According to HISS, RhSn4(001) (I41/acd, no. 142) (17.4 Å film) (remark: doubtful) has a density of states N(E) averaged over approximately EF ± 0.2 eV of 0.206 states/eV per atom.

According to r²SCAN, Nb4VIr5(101) (P4/mmm, no. 123) (11.2 Å film) has a density of states N(E) averaged over approximately EF ± 0.2 eV of 0.768 states/eV per atom.